According to MACE-MPA-0 (machine-learned potential), calcium replacing strontium in Cu3Sr2O5 (Cmmm, no. 65) (1 out of 8) has a substitutional energy of -0.10 eV.
According to HSE06, PbTlBr3 (Cmcm, no. 63) has a computed bandgap energy of 3.28 eV.
According to HISS+SOC, a two-dimensional crystal of GaBNP (C2/m, no. 12) (5 ML) has an E_vac − E_CBM of 3.67 eV.
According to WC, Bi2SnAu (P4/nmm, no. 129) has an average DOS within approximately ±0.4 eV of the Fermi level of 0.559 states/eV per atom.
At the PET-OMat-S (machine-learned potential) level, Pd5V2(001) surface (C2/c, no. 15) (10.4 Å slab) shows a surface energy per unit area of 1.84 J/m2.
At the r2SCAN level, sodium replacing aluminum in C54 Al2Ru (1 out of 32) shows a substitutional energy of 3.96 eV.
According to PBEsol, the (101) surface of Mn2Pd3 (I4/mmm) (9.0 Å film) (remark: not the ground state) has a computed bandgap energy of 0.00 eV.
According to PBEsol, MnTi6P2(10-10) surface (P-62m, no. 189) (17.6 Å slab) has a surface energy per unit area of 2.02 J/m2.